Calculated properties

crystal & symmetry & functional & cell volume per atom [A^3/atom] \\
\hline
cobalt tellurite (CoTeO3) & Pbca, No. 61 & DFT-r2SCAN & 14 \\